DFT results

formula & symmetry & system & theory & max. long-lived d moment (PM state) [Bohr magnetons] & largest instantaneous d-electron local moment [Bohr magnetons] \\
\hline
CoNiCr4S8 & I-4m2, #119 & point defect Li_i^0, 28-atom supercell & PBEsol+DMFT & 2.821 & 3.126 \\